Calculations on ceria (CeO₂) (Fm3̄m, No. 225) (+2.4% strain along the [110] axis, no transverse cell relaxation) with DFT-r2SCAN yield an energy relative to the unstrained structure of 5.695 meV atom⁻¹ and an axial stress under uniaxial loading (tensile positive) of 6.317 GPa.

With PET-OMat-S (machine-learned potential), we obtain for Mn₃Co₄Ge (I4/mmm, No. 139) ((100) biaxial strain, ε = +0.8%) a lowest optical phonon frequency at Γ (imaginary shown as negative) of 158.6 cm⁻¹.